| formula | functional | remark | work of separation [J/m²] |
|---|---|---|---|
| Fm-3m Fe3Al(111) on P63/mmc SrIn2P2(0001) | r2SCAN+rVV10 | this method failed a lab check: work of separation | 3.55 |